Calculated properties

Formula  Symmetry  Case  Theory  Remark  Result  measured
Ag2 In1 Mg1  No. 225  -  CHGNet 0.3.0 (machine-learned potential)  -  average volume per atom 19.4 Å³ per atom  -
ordered Hf0.25Ti0.25Zr0.5O2  No. 71  -  PET-OMAD-S (machine-learned potential)  without LO-TO splitting  highest-frequency Γ mode without LO–TO splitting 772 cm-1  -
YAl3N4  Cmmm  -  HSE06  -  calculated Eg^dir 2.884 eV  -
vanadium aluminum carbide MAX phase  No. 194  -  PET-OMAD-S (machine-learned potential)  -  average volume per atom 11.7 Å³ per atom  -
InN  F-43m  -  r²SCAN+rVV10  -  incompressibility 142 GPa  InN (wurtzite, P63mc): bulk modulus = 126 GPa
HfNbO4  Pc  -  MACE-MPA-0 (machine-learned potential)  without LO-TO splitting  highest-frequency Γ mode without LO–TO splitting 632 cm-1  -
P1 Sn2  No. 141  -  PBEsol  -  calculated energy gap 0.00 eV  -
WO3 (tungsten trioxide)  No. 129  -  HSE06@PBE  -  calculated Eg^dir 2.183 eV  WO3 (P21/c): smallest direct gap = 3.5 eV (direct optical gap, photoelectrochemical)
Hf1 N3 Nb1 Ti1  No. 44  lattice parameters set to HfZrTiN3 values  vdW-DF-C09  -  N(E) within ~0.2 eV of EF 0.387 states/eV per atom  -
Pb2InNbO6 (lead indium niobate)  No. 123  -  PBEsol  -  calculated energy gap 0.77 eV  -
As1 Li1 Se2  No. 166  -  PBEsol  -  minimum optical phonon frequency ω_min at the Γ point (imaginary modes negative) 56.59 cm-1  -
Br1 H3 O1  -  two-dimensional crystal  HSE06  -  electron affinity (EA) 1.96 eV  -